DFT results

- TiMoTe₄ (Pmn2₁): rev-vdW-DF2 volume 26.3 Å³ per atom